AgInTeSe (I212121); MN15; theoretical electronic band gap 2.02 eV
Ga2GeO5 (Cmcm); HSE06; average volume per atom 10.7 Å3/atom
CsB3H3 (Fm-3m), neutral Cs vacancy, 28-atom cell; B1WC; theoretical largest energy gap near the Fermi level 4.471 eV; theoretical highest occupied to lowest unoccupied eigenvalue gap 0.000 eV; net μ_spin per cell 1 μB; largest on-site spin moment 0.087 μB
YSc3Zn8 (P3m1); r2SCAN; mean density of states in a window of roughly ±0.4 eV centred on E_F 0.723 states/eV per atom
Sb2Te5, neutral Sb_Te (4-fold site) in a sheet, 35-atom simulation cell; HISS (remark: doubtful); net μ_spin per cell 1 μB
ε-FeSi-type nickel monosilicide, Ag_Si, substitution level 1/16; PBEsol+DMFT; largest paramagnetic-state d-shell local moment at long times 0.047 μB; largest instantaneous d-shell magnetic moment 0.970 μB
Sc3Ir3Ge2Si (P31m); r2SCAN; lattice parameter along the a axis 6.647 angstrom; cell length c 3.778 angstrom
(100) TaW4Mo4 surface (I4/mmm), 4.7 Å thick film; r2SCAN; mean nearest-neighbor separation 2.635 angstrom; separation of the film's two opposite outermost atomic planes 2.972 angstrom; minimum interatomic distance 2.602 angstrom
AgIn5 (I4/mcm), Pb_In (9-fold site), substitution level 1/20; r2SCAN+SOC; mean density of states in a window of roughly ±0.4 eV centred on E_F 0.407 states/eV per atom
Ca3CrN3 (Cmcm); PBEsol+DMFT; largest paramagnetic-state d-shell local moment at long times 0.962 μB; largest instantaneous d-shell magnetic moment 1.839 μB
(110) Fe2CoPd3 surface (P4/mmm), 3.7 Å thick film; vdW-DF-C09; mean density of states in a window of roughly ±0.2 eV centred on E_F 1.234 states/eV per atom; electron spin polarization in an energy window around E_F -74.63 %; largest on-site spin moment 3.165 μB
TaWAu (P4/nmm); PBEsol; formation energy per atom -0.05 eV atom⁻¹
Ba2Ag4Bi3Sb (P-4m2), neutral V_Ag (site 3 of 3), 30-atom simulation cell; r2SCAN; mean outward relaxation of the nearest neighbours around the defect -0.171 angstrom; max. displacement of host atoms 0.484 angstrom
(10-10) LaPtPdIn surface (P63mc), 8.0 Å thick film; r2SCAN+SOC; theoretical electronic band gap 0.00 eV
MgMn2Cl6 (C2/m), nanosheet, number of layers: 1; HISS (remark: not the ground state); magnetic moment 1.11 μB per atom
CaAg3In (I4mm), (100) surface, 10.3 Å film; r2SCAN+SOC; work function 3.62 eV